Compound & Symmetry & Theory & Shear modulus [GPa] & Young's modulus [GPa] \\
\hline
Ba$_4$Ag$_2$As$_2$SeS & #164 & r2SCAN+rVV10 & 30 & 75 \\
TaMoO$_4$ & #65 & r2SCAN+U & 87 & 231 \\
PbTi2O6 & P-31m & r2SCAN+rVV10 & 89 & 231 \\
Cs$_5$TlTa$_5$VF$_{36}$ & #2 & DFT (r2SCAN) & 7 & 18 \\